We ran RPBE on r2SCAN+rVV10 geometries on the Mo/o-HfO$_{2}$/Mo stack in short circuit ((001)-oriented Pca2_1 film, (110)-oriented metal) (8 cation planes thick, bcc Mo strained to fit the film, abrupt single-domain model, polarization counted from cubic fluorite, with 1 O removed for each outermost cation at its top interface, polarized away from the top interface) (remark: not checked against measurements) and found that its out-of-plane electric field in the film (negative if it opposes the polarization) is 4.0 MV/cm.